Computed values

crystal, symmetry, system, functional, result
Ca2CuO3, No. 71, -, vdW-DF-C09, electronic DOS in a window of about ±0.4 eV centered on the Fermi energy 0.125 states/eV per atom
NaCl-type AgF, -, "(001) surface, 9.8-Å-thick slab", DFT (PBEsol), surface formation energy 0.23 J/m^2